Calculated properties

formula, space group, theory, result
V4Re, R-3m, DFT-r2SCAN, "ħω_p (intraband, unscreened) 5.62 eV; lowest principal unscreened plasma frequency 5.32 eV; first (lowest) plasmon energy 10.76 eV; absorptance averaged over the solar spectrum in the opaque limit 37 %; T_vis of a 10 nm film 17 %; hyperbolic spectral bandwidth Δ(ħω) 0.00 eV"
Bi4LaPaSr2, #10, r²SCAN+rVV10, average Bader volume per Sr atom 21.5 Å^3; average Bader volume per La atom 24.9 Å^3; average Bader volume per Pa atom 25.2 Å^3; average Bader volume per Bi atom 49.1 Å^3
Al5CuLaRh, #44, DFT-r2SCAN, stiffness coefficient c11 172 GPa; stiffness coefficient c12 70.1 GPa; stiffness coefficient c13 47.7 GPa; stiffness coefficient c22 182 GPa; stiffness coefficient c23 74.7 GPa; stiffness coefficient c33 161 GPa
CLi2O7PSb, #11, DFT-r2SCAN, P 3p PDOS per atom integrated over occupied states 1.1; centroid of the occupied P 3p PDOS (E_VBM = 0) -5.72 eV; O 2p PDOS per atom integrated over occupied states 4.9; centroid of the occupied O 2p PDOS (E_VBM = 0) -3.66 eV
Co3Ga16, #68, DFT-r2SCAN, mean atomic volume 16 Å3/atom
CuHfInMg, #99, DFT-r2SCAN, bulk modulus K 76 GPa
Al2B2Co5Zn, #127, DFT-r2SCAN, average Bader volume per Co atom 12.5 Å^3; average Bader volume per Zn atom 11.0 Å^3; average Bader volume per Al atom 5.4 Å^3; average Bader volume per B atom 8.0 Å^3
KNp2RhS4, #63, DFT-r2SCAN, mean atomic volume 23 Å3/atom
Nb3Rh2Ir3, Pmmm, DFT-r2SCAN, 4d-projected local density of states at the Fermi level per eV per niobium atom 0.99; 4d-projected local density of states at the Fermi level per eV per rhodium atom 0.47; 5d-projected local density of states at the Fermi level per eV per iridium atom 0.57
Bi2F2OS, #26, r²SCAN+rVV10 shifted to the HSE06 gap, energy at which direct absorption first reaches 1 per micrometre 3.40 eV; calculated absorption onset relative to the band gap 0.03 eV; energy at which direct absorption first reaches 10 per micrometre 4.10 eV; direct-transition absorption coefficient α(589 nm) 0.00 per μm; theoretical maximum power conversion efficiency of a 0.5 μm thick solar cell from direct absorption 1.6 %
Ca3INa3O8, #166, DFT-r2SCAN, d_NN(I–O) 1.90 Å; d_NN(Ca–O) 2.26 Å; d_NN(Na–O) 2.43 Å
CCoCuLa2, #123, DFT-r2SCAN, average QTAIM charge of La 1.42 e; average QTAIM charge of Co -0.24 e; average QTAIM charge of Cu -1.08 e; average QTAIM charge of C -1.53 e
La7Pt2Te2, #44, DFT-r2SCAN, ρλ figure of merit along the worst transport axis 55.2 ×10⁻¹⁶ Ω m²; charge-current spin polarization P_j -3 %
MoZn, #11, DFT-r2SCAN, ω_p 4.31 eV; r.m.s. Fermi speed 5.06 ×10⁵ m/s; ρλ 14.5 ×10⁻¹⁶ Ω m²; minimum plasma frequency 3.62 eV; largest principal plasma frequency 4.65 eV; ρ_0λ along the best axis 12.1 ×10⁻¹⁶ Ω m²
Al2Br8In, #12, r²SCAN+rVV10, maximum sphere-projected spin moment 0.32 μB
AuKO, #139, DFT-HSE06, "calculated smallest direct band-gap energy E_g,dir 3.03 eV; calculated E_g^SOC 2.62 eV; calculated SOC-corrected minimum direct gap 2.71 eV"
P2Rh3Sc, #12, DFT-r2SCAN, spectral reflectance R(λ) at 450 nm 47 %; spectral reflectance R(λ) at 550 nm 51 %; spectral reflectance R(λ) at 633 nm 52 %; spectral reflectance R(λ) at 650 nm 52 %
NaO8TlW2, #13, DFT-r2SCAN, heat of formation -2.0 eV atom⁻¹
C10H4N2S6, #2, r²SCAN+rVV10 shifted to the HSE06 gap, calculated absorption onset relative to the band gap 0.00 eV; energy at which direct absorption first reaches 10 per micrometre 3.28 eV; direct-transition absorption coefficient α(589 nm) 1.7 per μm; theoretical maximum power conversion efficiency of a 0.5 μm thick solar cell from direct absorption 27.8 %
Ag6AsF12, #148, DFT-r2SCAN, 4d-projected local density of states at the Fermi level per eV per silver atom 0.78; 4s-projected local density of states at the Fermi level per eV per arsenic atom 0.004; 4p-projected local density of states at the Fermi level per eV per arsenic atom 0.004; 2p-projected local density of states at the Fermi level per eV per fluorine atom 0.15
Rh4Sb3Sr2, #64, DFT-r2SCAN, average Bader volume per Sr atom 17.5 Å^3; average Bader volume per Rh atom 20.9 Å^3; average Bader volume per Sb atom 22.5 Å^3
HfNb3Zn8, #156, DFT-r2SCAN, G 84.1 GPa; Young's modulus E 211 GPa; ν 0.26; crystallographic density D_x 8.98 g/cm^3; bulk modulus of elasticity 144 GPa; universal elastic anisotropy (A_U) 0.03
Ca3Ag2, P4/mbm, DFT-r2SCAN, electric field gradient (EFG) V_zz at silver nuclei -3.87 ×10²¹ V/m²; Ag-site field-gradient asymmetry parameter 0.25
Ba4Bi2O, #107, r²SCAN+rVV10, energy above the convex hull 0.0 meV/atom; cohesive energy 4.14 eV atom⁻¹; crystallographic density D_x 6.29 g/cm^3; formation enthalpy with spin-orbit coupling -1.715 eV atom⁻¹
Mg2O4Tc, #44, DFT-HSE06, calculated energy band gap 3.1 eV
Mn2NiO24P6Ti3, #146, r²SCAN+U, average Bader volume per Ni atom 8.6 Å^3; average Bader volume per Mn atom 11.6 Å^3; average Bader volume per Ti atom 6.8 Å^3; average Bader volume per P atom 2.8 Å^3; average Bader volume per O atom 15.4 Å^3
NbRh5Sc2, #55, DFT-r2SCAN, average imaginary part of the interband relative permittivity (800–2500 nm) 49
AlMn3, #225, DFT-r2SCAN, average QTAIM charge of Mn -0.06 e; average QTAIM charge of Al 0.19 e
B2Ni2Ta, #139, DFT-r2SCAN, volume scaling exponent of the magnetic moment 3.25; bulk modulus of elasticity 297 GPa
MnPdAs2, Pmn21, DFT-r2SCAN, saturation magnetisation μ_0M_s 0.60 T; spin polarisation P(E_F) 5 %
Ca7Ge6, #62, DFT-r2SCAN, average Bader volume per Ca atom 15.4 Å^3; average Bader volume per Ge atom 37.5 Å^3
Ga4Sr3Zn4, #71, DFT-r2SCAN, average QTAIM charge of Sr 1.36 e; average QTAIM charge of Zn -0.34 e; average QTAIM charge of Ga -0.68 e